strontium zinc antimonide SrZn₂Sb₂ (space group No. 164), +4.5% equibiaxial strain in (0001) | DFT-PBE | energy relative to the unstrained cell 27.22 meV/atom | mean in-plane stress, positive in tension 3.133 GPa
cesium hexachloroplumbate(IV) (space group No. 225), +2.4% equibiaxial strain in (001) | DFT-PBEsol | energy relative to the unstrained cell 1.672 meV/atom | mean in-plane stress, positive in tension 0.337 GPa
hexagonal tungsten carbide, +2.25% biaxial strain in (101̄0), no Poisson relaxation | CHGNet 0.3.0 (machine-learned potential) | energy relative to the unstrained cell 18.40 meV/atom | mean in-plane stress, positive in tension 13.33 GPa
cubic cadmium sulfide (space group No. 216), -0.75% equibiaxial strain in (111) | PET-MAD-S 1.6 (machine-learned potential) | energy relative to the unstrained cell 0.766 meV/atom | mean in-plane stress, positive in tension -0.662 GPa
rock-salt HfN (space group Fm-3m), +3% biaxial strain in the (001) plane, other dimensions held | SevenNet-0 (machine-learned potential) | energy relative to the unstrained cell 38.85 meV/atom | mean in-plane stress, positive in tension 16.52 GPa
cadmium telluride, +1.5% equibiaxial strain in (001) | DFT-PBE | energy relative to the unstrained cell 1.887 meV/atom | mean in-plane stress, positive in tension 0.548 GPa
hexagonal lanthanum chloride, -4.5% biaxial strain in (0001), no Poisson relaxation | PET-OMat-S (machine-learned potential) | energy relative to the unstrained cell 24.54 meV/atom | mean in-plane stress, positive in tension -3.558 GPa
titanium diantimonide (space group No. 140), +0.5% equibiaxial strain in (001) | DFT-PBEsol | energy relative to the unstrained cell 0.678 meV/atom | mean in-plane stress, positive in tension 0.964 GPa